Relaxed structures from a DFT study of S on Si's site at the 30° Shockley partial in Si (Fd-3m)

They can include metastable forms and reference structures, such as a clean host or a free molecule. Learned potentials proposed many of the starting structures, and made any amorphous part.

The defect in the perfect supercell (SSi575, charge +1, net moment 1 μB), relaxed in r2SCAN:
576
Lattice="20.0042 -18.8602 0 20.0042 18.8602 0 0 0 15.3993" pbc="T T T"
Si 20.005 -16.501 0
Si 22.228 -15.716 0
Si 15.559 -13.36 0
Si 22.228 -13.359 0
Si 17.782 -12.574 0
Si 24.451 -12.573 0
Si 11.114 -10.216 0
Si 17.782 -10.217 0
Si 24.449 -10.216 -0.001
Si 13.337 -9.431 0
Si 20.005 -9.43 0
Si 26.674 -9.43 0.001
Si 13.337 -7.073 0
Si 20.005 -7.073 -0.001
Si 8.892 -6.287 0.001
Si 15.559 -6.287 0
Si 22.228 -6.286 -0.001
Si 28.899 -6.272 0.018
Si 8.892 -3.93 0.001
Si 15.559 -3.93 0
Si 22.226 -3.929 -0.001
Si 28.883 -3.92 0.002
Si 35.572 -3.921 0.008
Si 31.106 -3.155 0.018
Si 4.447 -3.143 0.001
Si 11.114 -3.144 0
Si 17.782 -3.144 0
Si 24.448 -3.141 0
Si 4.447 -0.786 0.001
Si 11.114 -0.787 0
Si 17.782 -0.786 0
Si 24.448 -0.784 -0.001
Si 37.788 -0.783 0.001
Si 0.003 0.002 0
Si 6.669 -0.001 0
Si 13.337 -0.002 0
Si 20.004 0 0
Si 26.67 0.002 0.001
Si 33.342 -0.002 0.002
Si 6.668 2.357 0
Si 13.337 2.355 0
Si 20.004 2.357 0
Si 26.671 2.36 0
Si 33.341 2.358 0
Si 8.891 3.14 0
Si 15.559 3.141 0
Si 22.226 3.144 0
Si 28.895 3.143 0
Si 35.564 3.142 0.001
Si 8.889 5.498 0.001
Si 15.561 5.498 0.001
Si 22.227 5.501 0
Si 28.895 5.501 0
Si 11.113 6.276 0
Si 17.783 6.284 0
Si 24.449 6.287 0
Si 31.118 6.287 0
Si 11.11 8.633 0.007
Si 17.786 8.641 0.001
Si 24.45 8.645 0
Si 20.008 9.43 0
Si 26.673 9.43 0
Si 20.008 11.787 0.001
Si 26.673 11.787 0.001
Si 22.229 12.575 0.001
Si 22.229 14.932 0.001
Si 17.791 15.721 0.001
Si 13.385 11.754 0.086
Si 18.895 -15.716 1.926
Si 18.894 -13.359 1.925
Si 25.56 -13.361 1.925
Si 14.448 -12.574 1.925
Si 21.117 -12.573 1.925
Si 14.448 -10.216 1.925
Si 21.116 -10.216 1.924
Si 27.78 -10.22 1.926
Si 10.003 -9.43 1.925
Si 16.671 -9.431 1.925
Si 23.339 -9.43 1.924
Si 10.003 -7.073 1.926
Si 16.671 -7.073 1.925
Si 23.34 -7.073 1.922
Si 30 -7.079 1.935
Si 12.225 -6.287 1.925
Si 18.893 -6.287 1.925
Si 25.564 -6.285 1.923
Si 32.21 -6.274 1.934
Si 5.558 -3.929 1.926
Si 12.226 -3.93 1.925
Si 18.893 -3.929 1.925
Si 25.557 -3.928 1.924
Si 32.233 -3.922 1.936
Si 7.781 -3.144 1.926
Si 14.448 -3.145 1.925
Si 21.115 -3.143 1.924
Si 27.777 -3.138 1.931
Si 34.455 -3.138 1.93
Si 1.113 -0.785 1.926
Si 7.78 -0.786 1.925
Si 14.448 -0.787 1.925
Si 21.115 -0.786 1.924
Si 27.782 -0.782 1.925
Si 34.455 -0.782 1.928
Si 3.336 0 1.925
Si 10.003 -0.001 1.925
Si 16.67 -0.001 1.925
Si 23.337 0.001 1.925
Si 30.006 -0.004 1.924
Si 36.678 0.002 1.926
Si 3.334 2.358 1.925
Si 10.002 2.356 1.925
Si 16.671 2.357 1.925
Si 23.338 2.359 1.925
Si 30.008 2.355 1.923
Si 36.676 2.359 1.926
Si 5.557 3.142 1.925
Si 12.225 3.14 1.925
Si 18.893 3.143 1.925
Si 25.56 3.145 1.925
Si 32.229 3.143 1.925
Si 12.226 5.498 1.927
Si 18.894 5.5 1.925
Si 25.561 5.502 1.925
Si 32.229 5.501 1.925
Si 7.779 6.283 1.926
Si 14.446 6.287 1.921
Si 21.116 6.287 1.925
Si 27.783 6.287 1.925
Si 21.117 8.644 1.926
Si 27.784 8.644 1.925
Si 14.449 8.651 1.926
Si 9.998 9.425 1.929
Si 16.671 9.429 1.922
Si 23.339 9.431 1.925
Si 16.666 11.784 1.927
Si 23.339 11.788 1.926
Si 18.892 12.576 1.922
Si 25.562 12.574 1.926
Si 18.896 14.932 1.927
Si 21.118 15.718 1.926
Si 22.227 -13.359 3.85
Si 24.45 -12.574 3.85
Si 11.114 -10.216 3.85
Si 17.782 -10.216 3.85
Si 24.448 -10.217 3.85
Si 13.337 -9.431 3.85
Si 20.005 -9.43 3.85
Si 20.005 -7.073 3.849
Si 26.669 -7.074 3.85
Si 15.56 -6.288 3.85
Si 22.228 -6.286 3.848
Si 15.559 -3.93 3.85
Si 22.226 -3.929 3.849
Si 17.782 -3.144 3.85
Si 24.447 -3.142 3.849
Si 24.449 -0.785 3.849
Si 13.337 -0.002 3.85
Si 20.004 0 3.85
Si 26.671 0.003 3.85
Si 6.668 2.357 3.85
Si 13.336 2.356 3.85
Si 20.004 2.358 3.85
Si 26.672 2.36 3.85
Si 8.89 3.141 3.85
Si 15.558 3.144 3.849
Si 22.226 3.144 3.85
Si 28.895 3.142 3.848
Si 15.559 5.503 3.849
Si 28.895 5.5 3.849
Si 17.781 6.287 3.849
Si 31.118 6.286 3.85
Si 17.782 8.644 3.85
Si 13.332 9.429 3.849
Si 20.004 9.431 3.849
Si 13.341 11.784 3.848
Si 20.002 11.787 3.849
Si 15.558 12.577 3.849
Si 22.226 12.574 3.85
Si 20.005 -16.502 3.85
Si 22.228 -15.717 3.85
Si 15.559 -13.359 3.85
Si 17.782 -12.573 3.85
Si 26.67 -9.431 3.85
Si 13.337 -7.073 3.85
Si 8.891 -6.287 3.85
Si 28.889 -6.284 3.855
Si 8.892 -3.929 3.85
Si 28.892 -3.927 3.851
Si 35.566 -3.927 3.853
Si 4.447 -3.143 3.85
Si 11.114 -3.144 3.85
Si 31.113 -3.138 3.855
Si 4.446 -0.786 3.85
Si 11.114 -0.787 3.85
Si 17.782 -0.786 3.85
Si 31.119 -0.782 3.851
Si 37.788 -0.784 3.851
Si 0.002 0.001 3.85
Si 6.669 -0.001 3.85
Si 33.341 0.003 3.851
Si 33.341 2.36 3.85
Si 35.564 3.144 3.85
Si 8.89 5.498 3.85
Si 22.227 5.502 3.85
Si 11.113 6.283 3.85
Si 24.449 6.288 3.85
Si 11.112 8.64 3.852
Si 24.45 8.645 3.85
Si 26.673 9.43 3.851
Si 26.672 11.787 3.851
Si 22.228 14.931 3.851
Si 17.784 15.719 3.85
Si 18.894 -15.716 5.775
Si 18.893 -13.359 5.775
Si 25.56 -13.361 5.775
Si 14.448 -12.573 5.775
Si 21.116 -12.574 5.775
Si 14.448 -10.216 5.775
Si 21.115 -10.216 5.775
Si 27.781 -10.218 5.774
Si 10.003 -9.431 5.775
Si 16.671 -9.431 5.775
Si 23.337 -9.43 5.774
Si 10.003 -7.073 5.775
Si 16.672 -7.073 5.775
Si 23.337 -7.073 5.774
Si 30.005 -7.075 5.773
Si 12.226 -6.287 5.775
Si 18.895 -6.287 5.774
Si 25.558 -6.285 5.774
Si 32.224 -6.284 5.774
Si 5.557 -3.929 5.775
Si 12.226 -3.93 5.775
Si 18.893 -3.93 5.774
Si 25.558 -3.928 5.773
Si 32.23 -3.928 5.774
Si 7.78 -3.144 5.775
Si 14.448 -3.144 5.775
Si 21.115 -3.143 5.774
Si 27.779 -3.139 5.773
Si 34.451 -3.14 5.774
Si 1.113 -0.785 5.775
Si 7.78 -0.786 5.775
Si 14.448 -0.787 5.775
Si 21.115 -0.786 5.774
Si 27.782 -0.782 5.774
Si 34.454 -0.783 5.775
Si 3.335 0 5.775
Si 10.003 -0.001 5.775
Si 16.67 0 5.775
Si 23.337 0.001 5.774
Si 30.004 0.003 5.774
Si 36.676 0.002 5.775
Si 3.334 2.357 5.775
Si 10.002 2.356 5.775
Si 16.669 2.359 5.775
Si 23.338 2.358 5.774
Si 30.007 2.36 5.775
Si 36.676 2.359 5.775
Si 5.557 3.142 5.775
Si 12.225 3.141 5.775
Si 18.892 3.144 5.774
Si 25.56 3.145 5.774
Si 32.229 3.145 5.775
Si 12.225 5.498 5.774
Si 18.892 5.501 5.774
Si 25.561 5.502 5.775
Si 32.229 5.502 5.775
Si 7.779 6.285 5.774
Si 14.446 6.286 5.774
Si 21.115 6.288 5.775
Si 27.784 6.285 5.775
Si 14.448 8.644 5.774
Si 21.115 8.645 5.775
Si 27.785 8.643 5.775
Si 9.998 9.429 5.774
Si 16.67 9.43 5.774
Si 23.338 9.431 5.775
Si 16.67 11.787 5.774
Si 23.336 11.788 5.775
Si 18.892 12.575 5.775
Si 25.56 12.574 5.775
Si 18.894 14.932 5.775
Si 21.117 15.718 5.775
Si 20.005 -16.502 7.7
Si 22.228 -15.717 7.7
Si 15.559 -13.358 7.7
Si 22.227 -13.359 7.7
Si 17.782 -12.573 7.7
Si 24.45 -12.574 7.699
Si 11.114 -10.216 7.7
Si 17.782 -10.216 7.7
Si 24.448 -10.217 7.699
Si 13.337 -9.431 7.7
Si 20.005 -9.43 7.7
Si 26.67 -9.431 7.697
Si 13.337 -7.073 7.7
Si 20.005 -7.073 7.7
Si 26.669 -7.074 7.697
Si 8.891 -6.287 7.7
Si 15.56 -6.288 7.7
Si 22.228 -6.286 7.7
Si 28.889 -6.283 7.692
Si 8.892 -3.929 7.7
Si 15.559 -3.93 7.7
Si 22.226 -3.929 7.699
Si 28.892 -3.927 7.696
Si 35.566 -3.927 7.696
Si 4.446 -3.143 7.7
Si 11.114 -3.144 7.7
Si 17.781 -3.144 7.699
Si 24.447 -3.142 7.698
Si 31.112 -3.138 7.692
Si 4.446 -0.786 7.7
Si 11.114 -0.787 7.7
Si 17.782 -0.786 7.699
Si 24.449 -0.785 7.699
Si 31.118 -0.782 7.698
Si 37.788 -0.784 7.699
Si 0.002 0.001 7.7
Si 6.668 -0.001 7.7
Si 13.337 -0.001 7.7
Si 20.004 0 7.699
Si 26.67 0.003 7.698
Si 33.341 0.003 7.698
Si 6.668 2.356 7.7
Si 13.336 2.356 7.699
Si 20.004 2.358 7.699
Si 26.672 2.36 7.7
Si 33.341 2.36 7.7
Si 8.89 3.141 7.7
Si 15.558 3.145 7.7
Si 22.226 3.144 7.699
Si 28.895 3.142 7.701
Si 35.564 3.144 7.7
Si 8.89 5.498 7.699
Si 15.559 5.504 7.7
Si 22.227 5.501 7.699
Si 28.895 5.5 7.701
Si 11.113 6.283 7.699
Si 17.781 6.287 7.7
Si 24.449 6.288 7.7
Si 31.118 6.287 7.7
Si 11.113 8.64 7.696
Si 17.782 8.644 7.699
Si 24.45 8.645 7.699
Si 13.332 9.429 7.699
Si 20.004 9.431 7.7
Si 26.673 9.43 7.7
Si 13.341 11.784 7.699
Si 20.001 11.788 7.7
Si 26.672 11.788 7.699
Si 15.558 12.577 7.699
Si 22.225 12.574 7.701
Si 22.227 14.931 7.7
Si 17.784 15.719 7.699
Si 18.895 -15.716 9.625
Si 18.893 -13.359 9.625
Si 25.56 -13.361 9.624
Si 14.448 -12.574 9.625
Si 21.117 -12.573 9.625
Si 14.448 -10.216 9.625
Si 21.116 -10.216 9.625
Si 27.78 -10.22 9.621
Si 10.002 -9.43 9.625
Si 16.671 -9.431 9.625
Si 23.339 -9.43 9.624
Si 10.002 -7.073 9.625
Si 16.671 -7.073 9.625
Si 23.34 -7.073 9.626
Si 30 -7.079 9.612
Si 12.225 -6.287 9.625
Si 18.893 -6.287 9.624
Si 25.564 -6.285 9.623
Si 32.21 -6.273 9.614
Si 5.558 -3.929 9.625
Si 12.225 -3.93 9.625
Si 18.892 -3.929 9.624
Si 25.557 -3.928 9.623
Si 32.232 -3.921 9.611
Si 7.78 -3.144 9.625
Si 14.448 -3.145 9.624
Si 21.115 -3.143 9.624
Si 27.776 -3.138 9.616
Si 34.454 -3.138 9.619
Si 1.112 -0.785 9.625
Si 7.78 -0.786 9.625
Si 14.448 -0.787 9.624
Si 21.115 -0.786 9.624
Si 27.782 -0.782 9.623
Si 34.454 -0.782 9.622
Si 3.335 0 9.625
Si 10.003 -0.001 9.625
Si 16.67 -0.001 9.624
Si 23.337 0.001 9.623
Si 30.006 -0.004 9.625
Si 36.677 0.002 9.624
Si 3.334 2.357 9.625
Si 10.002 2.356 9.624
Si 16.671 2.357 9.623
Si 23.338 2.359 9.624
Si 30.008 2.355 9.627
Si 36.676 2.359 9.625
Si 5.557 3.142 9.625
Si 12.225 3.14 9.624
Si 18.893 3.143 9.624
Si 25.56 3.145 9.624
Si 32.229 3.143 9.625
Si 12.225 5.498 9.623
Si 18.894 5.5 9.624
Si 25.561 5.502 9.625
Si 32.229 5.501 9.625
Si 7.779 6.283 9.623
Si 14.445 6.288 9.628
Si 21.116 6.287 9.624
Si 27.783 6.287 9.625
Si 21.117 8.644 9.624
Si 27.784 8.644 9.625
Si 14.448 8.651 9.623
Si 9.998 9.425 9.618
Si 16.671 9.43 9.627
Si 23.339 9.431 9.624
Si 16.665 11.785 9.623
Si 23.339 11.788 9.624
Si 18.892 12.576 9.628
Si 25.562 12.574 9.625
Si 18.895 14.932 9.623
Si 21.118 15.718 9.625
Si 20.005 -16.502 11.55
Si 22.227 -13.359 11.55
Si 24.451 -12.574 11.549
Si 11.114 -10.216 11.55
Si 17.782 -10.217 11.55
Si 24.449 -10.216 11.549
Si 13.337 -9.431 11.55
Si 20.004 -9.43 11.55
Si 26.674 -9.431 11.547
Si 13.336 -7.073 11.55
Si 20.004 -7.073 11.549
Si 8.891 -6.287 11.55
Si 15.559 -6.287 11.55
Si 22.227 -6.286 11.549
Si 28.899 -6.272 11.528
Si 8.891 -3.93 11.55
Si 15.559 -3.93 11.549
Si 22.226 -3.929 11.549
Si 28.883 -3.92 11.544
Si 35.571 -3.921 11.541
Si 31.106 -3.155 11.53
Si 4.447 -3.143 11.55
Si 11.114 -3.144 11.55
Si 17.782 -3.144 11.549
Si 24.447 -3.141 11.547
Si 4.446 -0.786 11.55
Si 11.114 -0.787 11.549
Si 17.782 -0.786 11.549
Si 24.448 -0.784 11.548
Si 37.788 -0.783 11.549
Si 6.669 -0.001 11.55
Si 13.337 -0.002 11.549
Si 20.004 0 11.549
Si 26.67 0.002 11.548
Si 33.342 -0.002 11.547
Si 6.668 2.357 11.55
Si 13.337 2.355 11.549
Si 20.004 2.357 11.549
Si 26.671 2.36 11.549
Si 8.891 3.141 11.55
Si 15.559 3.141 11.549
Si 22.226 3.144 11.549
Si 28.895 3.143 11.549
Si 35.564 3.142 11.55
Si 8.889 5.498 11.549
Si 15.561 5.498 11.548
Si 22.227 5.501 11.549
Si 28.895 5.501 11.55
Si 11.113 6.277 11.549
Si 17.783 6.284 11.549
Si 24.449 6.288 11.549
Si 31.118 6.287 11.55
Si 11.109 8.634 11.54
Si 17.786 8.641 11.548
Si 24.45 8.645 11.549
Si 20.007 9.43 11.549
Si 26.673 9.43 11.55
Si 13.383 11.757 11.463
Si 20.008 11.787 11.548
Si 26.673 11.788 11.55
Si 22.229 12.575 11.549
Si 22.229 14.932 11.549
Si 17.79 15.721 11.549
Si 22.228 -15.716 11.55
Si 15.559 -13.36 11.55
Si 17.782 -12.574 11.55
Si 26.674 -7.076 11.553
Si 31.122 -0.788 11.556
Si 0.003 0.001 11.55
Si 33.341 2.358 11.55
Si 13.328 9.414 11.563
Si 15.573 12.587 11.562
Si 18.892 -15.719 13.475
Si 18.892 -13.361 13.475
Si 25.563 -13.356 13.474
Si 14.448 -12.574 13.475
Si 21.116 -12.575 13.475
Si 14.448 -10.216 13.475
Si 21.115 -10.217 13.474
Si 27.784 -10.207 13.474
Si 10.003 -9.43 13.475
Si 16.671 -9.431 13.475
Si 23.338 -9.43 13.474
Si 10.003 -7.073 13.475
Si 16.671 -7.073 13.475
Si 23.338 -7.073 13.473
Si 29.919 -7.099 13.473
Si 12.225 -6.287 13.475
Si 18.893 -6.287 13.474
Si 25.562 -6.284 13.473
S 32.225 -6.284 13.472
Si 5.558 -3.929 13.475
Si 12.225 -3.93 13.475
Si 18.893 -3.929 13.474
Si 25.557 -3.927 13.473
Si 32.226 -3.847 13.473
Si 34.471 -3.157 13.474
Si 7.78 -3.144 13.475
Si 14.448 -3.144 13.475
Si 21.115 -3.143 13.474
Si 27.777 -3.138 13.473
Si 1.114 -0.784 13.475
Si 7.78 -0.787 13.475
Si 14.448 -0.787 13.474
Si 21.115 -0.785 13.474
Si 27.78 -0.781 13.474
Si 34.444 -0.789 13.475
Si 3.337 0.002 13.475
Si 10.003 -0.002 13.475
Si 16.67 -0.001 13.474
Si 23.337 0.001 13.474
Si 30.004 -0.002 13.474
Si 36.674 -0.006 13.475
Si 3.336 2.36 13.475
Si 10.002 2.355 13.474
Si 16.671 2.357 13.474
Si 23.338 2.359 13.474
Si 30.007 2.358 13.474
Si 36.672 2.354 13.475
Si 5.559 3.145 13.475
Si 12.225 3.138 13.474
Si 18.893 3.142 13.474
Si 25.56 3.145 13.474
Si 32.229 3.143 13.475
Si 12.225 5.496 13.474
Si 18.894 5.499 13.474
Si 25.561 5.502 13.474
Si 32.229 5.501 13.475
Si 7.785 6.289 13.474
Si 14.448 6.277 13.474
Si 21.116 6.287 13.474
Si 27.784 6.287 13.475
Si 14.458 8.634 13.474
Si 21.118 8.644 13.474
Si 27.784 8.644 13.475
Si 10.02 9.416 13.473
Si 16.677 9.426 13.474
Si 23.34 9.431 13.475
Si 16.683 11.782 13.474
Si 23.34 11.788 13.475
Si 18.902 12.577 13.474
Si 25.562 12.574 13.475
Si 18.898 14.933 13.474
Si 21.121 15.719 13.475
Si 26.674 -7.075 15.392
Si 31.122 -0.788 15.392
Si 13.329 9.412 15.385
Si 15.574 12.587 15.387
